Relaxed structures from a DFT study of the ligand transfer F* + AlCl(CH3)2 → CH3* + AlFCl(CH3), which hands CH3 to the added Al atom (originally bonded to 5 F; already with 1 CH3 in place of as many F) on α-AlF3(01-12) with one added AlF3 unit

They can include metastable forms and reference structures, such as a clean host or a free molecule. Learned potentials proposed many of the starting structures, and made any amorphous part.

A slab (Al49CF146H3), relaxed in r2SCAN+rVV10 with the first 56 atoms held:
199
Lattice="13.872 0 0 0.5614 13.8607 0 0 0 27.5" pbc="T T F"
F 6.68 0.451 6
F 13.616 0.451 6.001
F 3.353 3.916 6
F 10.285 3.914 6.001
F 6.958 7.379 6.001
F 13.898 7.383 6
F 3.633 10.847 6
F 10.57 10.849 6
F 1.965 0.369 7.363
F 8.901 0.369 7.363
F 3.991 1.794 7.396
F 10.927 1.794 7.397
F 5.574 3.834 7.363
F 12.509 3.834 7.362
F 0.663 5.26 7.395
F 7.6 5.259 7.396
F 2.246 7.3 7.363
F 9.181 7.299 7.362
F 4.272 8.725 7.396
F 11.207 8.725 7.395
F 5.854 10.765 7.363
F 12.791 10.765 7.363
F 0.944 12.19 7.396
F 7.88 12.19 7.396
Al 0.153 0.141 7.579
Al 7.089 0.141 7.579
Al 3.762 3.606 7.579
Al 10.697 3.606 7.58
Al 0.434 7.072 7.579
Al 7.37 7.071 7.579
Al 4.042 10.536 7.579
Al 10.978 10.537 7.579
Al 3.605 0.18 7.966
Al 10.541 0.18 7.967
Al 0.277 3.646 7.966
Al 7.214 3.645 7.967
Al 3.886 7.111 7.966
Al 10.822 7.111 7.965
Al 0.559 10.576 7.966
Al 7.494 10.576 7.966
F 6.93 1.913 8.076
F 13.866 1.913 8.076
F 2.002 3.298 8.083
F 8.938 3.297 8.086
F 3.603 5.378 8.076
F 10.539 5.378 8.075
F 5.611 6.763 8.085
F 12.546 6.763 8.082
F 7.211 8.843 8.075
F 14.147 8.843 8.077
F 2.283 10.227 8.084
F 9.219 10.228 8.083
F 3.883 12.308 8.076
F 10.819 12.308 8.077
F 5.891 13.693 8.084
F 12.827 13.693 8.084
F 11.034 3.353 9.426
F 0.812 6.846 9.406
F 7.741 6.805 9.427
F 4.417 10.25 9.418
F 11.349 10.275 9.431
F 8.043 13.734 9.424
F 4.088 3.347 9.458
F 1.081 13.785 9.462
F 3.294 0.619 9.604
F 10.252 0.602 9.625
F 13.892 4.011 9.613
F 6.957 4.063 9.625
F 3.562 7.528 9.613
F 10.497 7.538 9.611
F 14.118 10.949 9.625
F 7.182 10.992 9.619
F 5.478 0.588 10.847
F 4.565 12.383 10.83
F 12.409 0.614 10.942
F 7.656 2.007 10.911
F 4.264 5.462 10.88
F 11.199 5.492 10.895
F 5.721 7.515 10.87
F 12.652 7.59 10.886
F 7.867 8.941 10.902
F 2.403 10.965 10.891
F 9.339 10.999 10.895
F 11.503 12.414 10.894
F 9.075 4.091 10.99
F 0.947 8.934 10.968
Al 7.226 0.273 11.143
F 0.688 2.021 11.102
F 2.124 4.053 11.093
Al 0.53 7.213 11.129
Al 7.467 7.197 11.145
Al 4.155 10.653 11.133
Al 0.285 0.252 11.226
Al 3.907 3.72 11.216
Al 10.813 3.742 11.158
Al 11.093 10.679 11.15
Al 3.762 0.253 11.304
Al 4.005 7.185 11.344
Al 10.94 7.227 11.345
Al 10.692 0.285 11.369
Al 7.359 3.733 11.387
Al 0.371 3.775 11.354
F 13.939 5.541 11.429
Al 0.688 10.662 11.381
Al 7.625 10.672 11.359
F 12.508 3.367 11.504
F 3.515 2.001 11.642
F 10.403 2.045 11.633
F 5.638 3.345 11.551
F 7.079 5.498 11.627
F 2.246 6.859 11.594
F 9.186 6.888 11.611
F 3.768 8.955 11.612
F 10.675 8.987 11.617
F 5.871 10.346 11.619
F 12.802 10.336 11.634
F 7.381 12.436 11.621
F 14.304 12.397 11.579
F 2.587 13.763 11.586
F 9.497 13.798 11.62
F 6.898 0.733 12.89
F 3.862 4.184 12.945
F 10.698 4.204 12.941
F 14.091 7.488 12.926
F 7.135 7.648 12.887
F 3.844 11.125 12.875
F 10.792 11.154 12.894
F 13.888 0.481 12.978
F 4.793 13.74 12.99
F 11.072 0.006 13.089
F 7.686 3.486 13.134
F 0.362 3.935 13.115
F 4.394 6.921 13.058
F 11.318 6.965 13.064
F 1.063 10.42 13.119
F 8.003 10.396 13.088
F 2.199 0.626 14.235
F 4.325 2.035 14.297
F 2.333 7.482 14.345
F 9.063 0.623 14.41
F 11.239 2.164 14.391
F 9.273 7.589 14.37
F 4.504 9.035 14.391
F 11.445 9.094 14.407
F 5.982 10.997 14.44
F 8.136 12.528 14.429
Al 7.324 0.405 14.534
F 2.22 3.432 14.465
F 7.838 5.601 14.507
Al 7.533 7.334 14.539
Al 4.242 10.769 14.519
Al 11.186 10.834 14.547
F 12.936 11.028 14.501
Al 10.924 3.88 14.63
Al 0.607 7.313 14.604
F 1.276 12.5 14.598
Al 3.914 0.336 14.725
Al 0.447 0.392 14.736
F 13.928 2.126 14.669
Al 3.972 3.774 14.707
F 5.727 4.045 14.673
Al 10.849 0.413 14.916
Al 0.536 3.796 14.905
Al 4.097 7.271 14.881
Al 11.017 7.362 14.886
Al 7.754 10.776 14.927
Al 7.487 3.84 15.016
F 0.865 5.588 15.026
Al 0.832 10.779 14.989
F 5.672 0.068 15.118
F 9.296 3.519 15.114
F 12.622 4.121 15.148
F 3.747 5.5 15.098
F 10.692 5.568 15.09
F 5.902 7.006 15.11
F 12.811 7.046 15.102
F 2.642 10.451 15.146
F 9.554 10.495 15.116
F 4.132 12.45 15.113
F 12.611 0.076 15.161
F 7.2 2.019 15.199
F 0.523 8.96 15.156
F 7.426 8.978 15.157
F 11.055 12.473 15.161
F 1.067 0.804 16.403
F 3.509 0.822 16.382
F 3.592 3.252 16.405
F 3.752 7.723 16.448
F 10.511 0.891 16.477
F 10.713 7.765 16.472
F 7.455 11.207 16.506
F 1.038 3.373 16.572
F 7.358 4.226 16.627
F 0.543 11.077 16.598
Al 2.303 2.054 17.065
C 2.342 1.989 18.975
H 2.529 0.975 19.333
H 1.397 2.316 19.413
H 3.127 2.628 19.386

A slab (Al50C3ClF146H9), relaxed in r2SCAN+rVV10 with the first 56 atoms held:
209
Lattice="13.872 0 0 0.5614 13.8607 0 0 0 27.5" pbc="T T F"
F 6.68 0.451 6
F 13.616 0.451 6.001
F 3.353 3.916 6
F 10.285 3.914 6.001
F 6.958 7.379 6.001
F 13.898 7.383 6
F 3.633 10.847 6
F 10.57 10.849 6
F 1.965 0.369 7.363
F 8.901 0.369 7.363
F 3.991 1.794 7.396
F 10.927 1.794 7.397
F 5.574 3.834 7.363
F 12.509 3.834 7.362
F 0.663 5.26 7.395
F 7.6 5.259 7.396
F 2.246 7.3 7.363
F 9.181 7.299 7.362
F 4.272 8.725 7.396
F 11.207 8.725 7.395
F 5.854 10.765 7.363
F 12.791 10.765 7.363
F 0.944 12.19 7.396
F 7.88 12.19 7.396
Al 0.153 0.141 7.579
Al 7.089 0.141 7.579
Al 3.762 3.606 7.579
Al 10.697 3.606 7.58
Al 0.434 7.072 7.579
Al 7.37 7.071 7.579
Al 4.042 10.536 7.579
Al 10.978 10.537 7.579
Al 3.605 0.18 7.966
Al 10.541 0.18 7.967
Al 0.277 3.646 7.966
Al 7.214 3.645 7.967
Al 3.886 7.111 7.966
Al 10.822 7.111 7.965
Al 0.559 10.576 7.966
Al 7.494 10.576 7.966
F 6.93 1.913 8.076
F 13.866 1.913 8.076
F 2.002 3.298 8.083
F 8.938 3.297 8.086
F 3.603 5.378 8.076
F 10.539 5.378 8.075
F 5.611 6.763 8.085
F 12.546 6.763 8.082
F 7.211 8.843 8.075
F 14.147 8.843 8.077
F 2.283 10.227 8.084
F 9.219 10.228 8.083
F 3.883 12.308 8.076
F 10.819 12.308 8.077
F 5.891 13.693 8.084
F 12.827 13.693 8.084
F 11.027 3.351 9.419
F 7.747 6.804 9.423
F 4.423 10.248 9.416
F 11.349 10.277 9.431
F 8.041 13.734 9.425
F 1.08 13.767 9.45
F 4.101 3.344 9.454
F 0.792 6.857 9.455
F 3.296 0.62 9.604
F 10.248 0.602 9.624
F 6.949 4.064 9.625
F 13.88 4.058 9.598
F 3.559 7.538 9.607
F 10.522 7.54 9.617
F 14.116 10.94 9.625
F 7.178 10.996 9.617
F 4.566 12.383 10.837
F 5.476 0.59 10.851
F 12.404 0.614 10.942
F 7.649 2.01 10.91
F 4.282 5.464 10.87
F 11.198 5.493 10.894
F 5.728 7.52 10.857
F 7.868 8.943 10.897
F 2.409 10.966 10.875
F 9.335 11 10.887
F 11.496 12.416 10.895
F 0.688 2.007 11.001
F 2.133 4.046 11.046
F 9.07 4.093 10.981
F 12.669 7.577 10.966
F 0.95 8.929 11.017
Al 7.223 0.274 11.143
Al 10.811 3.743 11.15
Al 7.474 7.199 11.137
Al 4.155 10.653 11.127
Al 0.284 0.256 11.211
Al 3.906 3.722 11.207
Al 0.545 7.2 11.228
Al 11.092 10.68 11.15
Al 3.76 0.255 11.306
Al 0.375 3.754 11.315
Al 4.013 7.187 11.317
Al 10.688 0.287 11.369
Al 7.357 3.736 11.381
Al 10.948 7.226 11.357
Al 0.688 10.667 11.374
Al 7.625 10.675 11.354
F 12.504 3.362 11.47
F 13.966 5.512 11.508
F 3.517 2.004 11.646
F 10.396 2.047 11.63
F 5.635 3.354 11.562
F 7.079 5.503 11.625
F 2.282 6.845 11.609
F 9.186 6.891 11.606
F 3.78 8.953 11.616
F 10.674 8.989 11.617
F 5.871 10.347 11.617
F 12.8 10.347 11.637
F 7.379 12.438 11.622
F 14.301 12.409 11.565
F 2.588 13.765 11.583
F 9.492 13.801 11.622
F 6.895 0.734 12.892
F 3.839 4.203 12.94
F 10.691 4.201 12.932
F 7.132 7.654 12.88
F 3.844 11.108 12.879
F 10.768 11.156 12.889
F 0.034 0.521 12.967
F 4.423 6.932 13.042
F 0.331 7.459 13.032
F 4.79 13.739 12.993
F 11.062 0.008 13.092
F 7.689 3.487 13.128
F 0.408 3.71 13.051
F 11.297 6.964 13.074
F 7.997 10.398 13.085
F 1.096 10.491 13.096
F 2.205 0.643 14.236
F 4.362 2.038 14.287
F 9.056 0.633 14.428
F 11.231 2.164 14.399
F 9.284 7.612 14.363
F 11.459 9.111 14.431
F 5.974 11.001 14.43
F 12.921 11.103 14.445
F 8.13 12.532 14.437
Al 7.32 0.412 14.537
F 2.245 3.352 14.468
F 7.853 5.609 14.485
Al 7.562 7.339 14.522
F 2.408 7.553 14.474
F 4.52 9.032 14.489
Al 4.234 10.79 14.526
Al 11.182 10.845 14.539
Al 10.924 3.886 14.621
F 5.727 4.072 14.646
F 1.301 12.517 14.589
Al 3.916 0.35 14.725
Al 0.447 0.395 14.737
F 13.881 2.104 14.739
Al 3.977 3.766 14.693
F 0.894 5.505 14.723
Al 0.544 3.768 14.845
Al 0.647 7.303 14.819
Al 4.141 7.25 14.81
Al 10.85 0.412 14.92
Al 11.035 7.361 14.894
Al 0.807 10.804 14.942
Al 7.752 10.78 14.92
Al 7.489 3.847 14.998
F 0.45 9.046 15.008
F 12.61 0.046 15.146
F 5.671 0.067 15.126
F 9.291 3.516 15.107
F 12.63 4.139 15.077
F 3.756 5.514 15.105
F 10.669 5.564 15.098
F 5.917 6.996 15.101
F 12.787 7.008 15.084
F 9.544 10.496 15.112
F 4.13 12.463 15.122
F 7.185 2.032 15.196
F 7.414 8.975 15.151
F 2.64 10.453 15.152
F 11.027 12.478 15.168
F 1.083 0.802 16.409
F 3.517 0.857 16.376
F 3.62 3.283 16.403
F 10.529 0.884 16.487
F 1.051 3.409 16.538
F 3.938 7.651 16.519
F 10.694 7.767 16.475
F 7.43 11.188 16.503
F 7.338 4.257 16.604
F 0.524 11.09 16.56
Al 2.295 2.088 17.047
Cl 0.97 7.073 17.127
H 2.33 10.114 17.972
Al 2.996 7.642 18.077
H 3.74 5.221 18.36
C 2.942 9.494 18.633
H 3.949 9.923 18.669
C 2.314 2.045 18.959
C 3.566 6.061 19.04
H 2.539 1.043 19.333
H 1.342 2.33 19.368
H 3.056 2.726 19.382
H 4.496 6.226 19.59
H 2.524 9.603 19.637
H 2.818 5.735 19.768

A slab (Al50C3ClF146H9), relaxed in r2SCAN+rVV10 with the first 56 atoms held:
209
Lattice="13.872 0 0 0.5614 13.8607 0 0 0 27.5" pbc="T T F"
F 6.68 0.451 6
F 13.616 0.451 6.001
F 3.353 3.916 6
F 10.285 3.914 6.001
F 6.958 7.379 6.001
F 13.898 7.383 6
F 3.633 10.847 6
F 10.57 10.849 6
F 1.965 0.369 7.363
F 8.901 0.369 7.363
F 3.991 1.794 7.396
F 10.927 1.794 7.397
F 5.574 3.834 7.363
F 12.509 3.834 7.362
F 0.663 5.26 7.395
F 7.6 5.259 7.396
F 2.246 7.3 7.363
F 9.181 7.299 7.362
F 4.272 8.725 7.396
F 11.207 8.725 7.395
F 5.854 10.765 7.363
F 12.791 10.765 7.363
F 0.944 12.19 7.396
F 7.88 12.19 7.396
Al 0.153 0.141 7.579
Al 7.089 0.141 7.579
Al 3.762 3.606 7.579
Al 10.697 3.606 7.58
Al 0.434 7.072 7.579
Al 7.37 7.071 7.579
Al 4.042 10.536 7.579
Al 10.978 10.537 7.579
Al 3.605 0.18 7.966
Al 10.541 0.18 7.967
Al 0.277 3.646 7.966
Al 7.214 3.645 7.967
Al 3.886 7.111 7.966
Al 10.822 7.111 7.965
Al 0.559 10.576 7.966
Al 7.494 10.576 7.966
F 6.93 1.913 8.076
F 13.866 1.913 8.076
F 2.002 3.298 8.083
F 8.938 3.297 8.086
F 3.603 5.378 8.076
F 10.539 5.378 8.075
F 5.611 6.763 8.085
F 12.546 6.763 8.082
F 7.211 8.843 8.075
F 14.147 8.843 8.077
F 2.283 10.227 8.084
F 9.219 10.228 8.083
F 3.883 12.308 8.076
F 10.819 12.308 8.077
F 5.891 13.693 8.084
F 12.827 13.693 8.084
F 11.039 3.349 9.424
F 0.814 6.845 9.401
F 4.415 10.253 9.418
F 11.351 10.277 9.429
F 8.045 13.727 9.416
F 4.086 3.347 9.457
F 7.719 6.822 9.47
F 1.081 13.787 9.463
F 3.29 0.623 9.602
F 10.249 0.606 9.624
F 13.893 4.012 9.614
F 6.944 4.072 9.615
F 3.585 7.531 9.615
F 10.501 7.537 9.611
F 7.18 10.976 9.621
F 14.114 10.957 9.623
F 5.475 0.591 10.839
F 4.559 12.388 10.827
F 12.407 0.619 10.941
F 7.657 2.001 10.878
F 4.266 5.46 10.88
F 11.21 5.487 10.887
F 5.731 7.516 10.947
F 12.654 7.592 10.88
F 2.398 10.973 10.885
F 9.336 10.999 10.882
F 11.5 12.418 10.893
F 9.075 4.082 10.976
F 0.945 8.94 10.957
F 7.863 8.931 10.968
Al 7.222 0.269 11.13
F 0.687 2.025 11.101
F 2.128 4.055 11.105
Al 0.531 7.218 11.122
Al 4.15 10.656 11.132
Al 11.088 10.68 11.149
Al 0.283 0.256 11.226
Al 3.911 3.721 11.213
Al 10.815 3.745 11.152
Al 7.475 7.186 11.239
Al 3.759 0.255 11.301
Al 7.357 3.724 11.347
Al 4.007 7.189 11.347
Al 10.944 7.225 11.345
Al 10.69 0.287 11.367
Al 0.371 3.779 11.354
F 13.94 5.544 11.428
Al 0.684 10.667 11.378
Al 7.622 10.67 11.361
F 5.641 3.327 11.537
F 12.508 3.37 11.512
F 3.514 2.003 11.644
F 10.402 2.049 11.634
F 7.08 5.463 11.645
F 2.244 6.859 11.576
F 9.207 6.861 11.614
F 3.757 8.961 11.611
F 10.677 8.986 11.615
F 12.799 10.341 11.632
F 5.863 10.358 11.622
F 7.376 12.442 11.606
F 14.301 12.403 11.581
F 2.585 13.768 11.59
F 9.493 13.804 11.62
F 6.891 0.745 12.877
F 10.681 4.213 12.942
F 14.103 7.502 12.913
F 3.826 11.136 12.87
F 10.787 11.169 12.888
F 13.882 0.49 12.979
F 3.896 4.177 12.951
F 7.219 7.546 13.006
F 4.792 13.745 12.988
F 11.075 0.015 13.09
F 7.686 3.417 13.099
F 0.364 3.938 13.114
F 4.356 6.918 13.056
F 11.331 6.951 13.059
F 1.054 10.425 13.118
F 8.02 10.442 13.075
F 2.198 0.637 14.236
F 4.338 2.037 14.302
F 2.333 7.503 14.334
F 9.058 0.646 14.395
F 11.239 2.18 14.397
F 9.31 7.59 14.407
F 4.505 9.05 14.399
F 11.456 9.105 14.357
F 5.969 11.055 14.403
F 8.156 12.536 14.408
Al 7.324 0.394 14.512
F 2.223 3.416 14.455
F 7.83 5.511 14.489
Al 4.239 10.78 14.51
Al 11.178 10.836 14.54
F 12.929 11.042 14.509
Al 10.936 3.898 14.626
Al 0.615 7.319 14.59
F 1.266 12.508 14.598
Al 3.912 0.336 14.721
Al 0.442 0.398 14.735
F 13.926 2.133 14.676
Al 3.964 3.774 14.705
F 5.738 4.035 14.742
Al 7.576 7.297 14.779
Al 10.844 0.42 14.912
Al 0.543 3.804 14.9
Al 7.506 3.797 14.892
Al 4.091 7.277 14.867
Al 11.038 7.378 14.882
Al 7.742 10.786 14.902
F 0.891 5.589 15.015
Al 0.826 10.782 14.988
F 5.677 0.071 15.113
F 9.294 3.515 15.117
F 12.631 4.134 15.143
F 3.722 5.49 15.092
F 10.694 5.57 15.121
F 5.846 6.957 15.064
F 12.83 7.017 15.059
F 7.363 9.044 15.063
F 2.636 10.461 15.14
F 9.553 10.495 15.118
F 4.116 12.461 15.116
F 12.605 0.091 15.174
F 7.202 2.019 15.191
F 0.514 8.962 15.156
F 11.046 12.485 15.156
F 1.068 0.809 16.406
F 3.512 0.826 16.381
F 3.596 3.251 16.404
F 3.732 7.709 16.441
F 10.483 0.91 16.469
F 10.892 7.831 16.477
F 7.444 11.247 16.477
F 1.044 3.378 16.569
F 7.389 4.093 16.628
F 0.542 11.086 16.598
Cl 8.012 7.053 17.046
Al 2.302 2.057 17.06
H 4.749 5.723 17.634
Al 7.23 5.165 18.089
C 5.335 5.309 18.458
H 4.913 4.33 18.709
H 9.609 4.56 18.844
C 2.362 2.032 18.972
H 3.287 1.583 19.342
C 8.626 4.626 19.319
H 5.155 5.96 19.318
H 1.534 1.458 19.395
H 2.304 3.041 19.386
H 8.422 3.652 19.774
H 8.721 5.345 20.138

A slab (Al50C3ClF146H9), relaxed in r2SCAN+rVV10 with the first 56 atoms held:
209
Lattice="13.872 0 0 0.5614 13.8607 0 0 0 27.5" pbc="T T F"
F 6.68 0.451 6
F 13.616 0.451 6.001
F 3.353 3.916 6
F 10.285 3.914 6.001
F 6.958 7.379 6.001
F 13.898 7.383 6
F 3.633 10.847 6
F 10.57 10.849 6
F 1.965 0.369 7.363
F 8.901 0.369 7.363
F 3.991 1.794 7.396
F 10.927 1.794 7.397
F 5.574 3.834 7.363
F 12.509 3.834 7.362
F 0.663 5.26 7.395
F 7.6 5.259 7.396
F 2.246 7.3 7.363
F 9.181 7.299 7.362
F 4.272 8.725 7.396
F 11.207 8.725 7.395
F 5.854 10.765 7.363
F 12.791 10.765 7.363
F 0.944 12.19 7.396
F 7.88 12.19 7.396
Al 0.153 0.141 7.579
Al 7.089 0.141 7.579
Al 3.762 3.606 7.579
Al 10.697 3.606 7.58
Al 0.434 7.072 7.579
Al 7.37 7.071 7.579
Al 4.042 10.536 7.579
Al 10.978 10.537 7.579
Al 3.605 0.18 7.966
Al 10.541 0.18 7.967
Al 0.277 3.646 7.966
Al 7.214 3.645 7.967
Al 3.886 7.111 7.966
Al 10.822 7.111 7.965
Al 0.559 10.576 7.966
Al 7.494 10.576 7.966
F 6.93 1.913 8.076
F 13.866 1.913 8.076
F 2.002 3.298 8.083
F 8.938 3.297 8.086
F 3.603 5.378 8.076
F 10.539 5.378 8.075
F 5.611 6.763 8.085
F 12.546 6.763 8.082
F 7.211 8.843 8.075
F 14.147 8.843 8.077
F 2.283 10.227 8.084
F 9.219 10.228 8.083
F 3.883 12.308 8.076
F 10.819 12.308 8.077
F 5.891 13.693 8.084
F 12.827 13.693 8.084
F 11.033 3.354 9.427
F 0.81 6.846 9.405
F 7.744 6.8 9.424
F 11.354 10.274 9.424
F 8.047 13.73 9.421
F 4.091 3.344 9.452
F 4.397 10.27 9.46
F 1.079 13.786 9.462
F 3.292 0.605 9.604
F 10.247 0.605 9.623
F 13.883 4.012 9.611
F 6.956 4.065 9.625
F 3.562 7.525 9.613
F 10.493 7.54 9.61
F 7.175 11.007 9.609
F 14.14 10.955 9.628
F 5.479 0.583 10.837
F 12.402 0.62 10.936
F 7.653 2.007 10.91
F 4.264 5.458 10.87
F 11.194 5.495 10.897
F 5.724 7.51 10.864
F 12.647 7.593 10.885
F 7.882 8.939 10.88
F 9.342 11.005 10.866
F 4.566 12.375 10.885
F 11.499 12.418 10.892
F 9.072 4.091 10.989
F 0.944 8.936 10.964
F 2.415 10.974 10.977
Al 7.223 0.272 11.136
F 0.683 2.025 11.097
F 2.12 4.055 11.079
Al 0.53 7.216 11.129
Al 7.466 7.198 11.139
Al 11.094 10.682 11.138
Al 0.281 0.255 11.225
Al 3.904 3.719 11.206
Al 10.811 3.745 11.156
Al 4.165 10.646 11.226
Al 3.757 0.25 11.304
Al 4.005 7.18 11.344
Al 10.937 7.231 11.343
Al 7.631 10.67 11.323
Al 10.69 0.289 11.366
Al 7.356 3.735 11.385
Al 0.369 3.778 11.35
F 13.933 5.543 11.425
Al 0.688 10.667 11.386
F 5.637 3.346 11.549
F 12.505 3.372 11.509
F 3.512 2.003 11.626
F 10.4 2.049 11.635
F 7.081 5.501 11.633
F 2.243 6.852 11.592
F 9.182 6.891 11.613
F 3.771 8.935 11.629
F 10.667 8.992 11.613
F 5.905 10.322 11.621
F 12.793 10.339 11.62
F 7.393 12.43 11.625
F 14.29 12.404 11.578
F 2.58 13.77 11.59
F 9.495 13.801 11.62
F 6.894 0.724 12.887
F 3.851 4.176 12.934
F 10.692 4.208 12.942
F 14.077 7.487 12.922
F 7.134 7.671 12.883
F 10.775 11.156 12.885
F 13.868 0.497 12.974
F 3.953 11.049 12.993
F 4.804 13.778 12.98
F 11.066 0.009 13.09
F 7.684 3.478 13.132
F 0.367 3.939 13.111
F 4.405 6.896 13.052
F 11.307 6.974 13.065
F 1.011 10.413 13.116
F 8.058 10.392 13.052
F 2.182 0.671 14.216
F 4.336 2.047 14.292
F 2.323 7.493 14.316
F 9.053 0.633 14.398
F 11.228 2.169 14.407
F 9.261 7.604 14.373
F 4.53 8.992 14.396
F 11.439 9.102 14.413
F 6.061 11.039 14.445
Al 7.316 0.428 14.531
F 2.216 3.426 14.467
F 7.841 5.605 14.477
Al 7.523 7.333 14.53
Al 11.195 10.841 14.53
F 12.926 11.05 14.485
F 8.152 12.531 14.493
Al 10.919 3.889 14.629
Al 0.603 7.321 14.6
F 1.261 12.517 14.59
Al 0.44 0.404 14.73
Al 3.895 0.352 14.701
F 13.907 2.138 14.673
Al 3.969 3.778 14.696
F 5.726 4.055 14.666
Al 4.293 10.732 14.758
Al 7.784 10.76 14.819
Al 10.843 0.417 14.913
Al 0.534 3.804 14.901
Al 4.087 7.271 14.87
Al 11.013 7.364 14.886
Al 7.483 3.854 15.006
F 0.863 5.594 15.023
Al 0.827 10.786 14.974
F 5.673 0.074 15.114
F 9.291 3.526 15.112
F 12.615 4.136 15.14
F 3.739 5.494 15.066
F 10.678 5.575 15.091
F 5.912 7.005 15.133
F 12.8 7.04 15.101
F 2.58 10.421 15.068
F 9.551 10.497 15.113
F 4.101 12.506 15.053
F 12.599 0.087 15.166
F 7.196 2.034 15.21
F 0.486 8.959 15.161
F 7.433 9.001 15.155
F 11.035 12.473 15.154
F 1.064 0.817 16.397
F 3.504 0.842 16.363
F 3.593 3.268 16.401
F 3.69 7.621 16.449
F 10.476 0.864 16.479
F 10.689 7.775 16.471
F 7.576 11.171 16.523
F 1.032 3.383 16.572
F 7.364 4.258 16.616
F 0.514 11.092 16.58
Cl 4.67 10.426 17.038
Al 2.304 2.067 17.053
H 5.919 13.661 17.756
Al 6.574 11.182 18.047
C 6.384 13.05 18.533
H 7.315 8.799 18.58
H 7.352 13.503 18.773
C 2.386 1.981 18.962
C 7.235 9.733 19.143
H 2.185 0.967 19.315
H 3.378 2.261 19.325
H 1.664 2.641 19.445
H 5.763 13.159 19.427
H 8.229 9.953 19.544
H 6.585 9.532 19.997
